Calculations on a surface Si atom (bonded to 3 Si, and to I of the adsorbate; 0.3 Å below the adsorbate-free surface's top heavy atom) beside reacted HI (split into I (on Si) and H (on Si)) on p(2×2) asymmetric-dimer reconstruction of clean Si(100) (adsorbed at a surface density of 0.85 × 10¹⁴ per cm²) with r²SCAN+rVV10 (remark: other products may be lower) yield a shortest Si–Si bond length of 2.36 Å, a d$_{max}$(Si–Si) of 2.41 Å and a Si–I bond length to the adsorbate of 2.47 Å.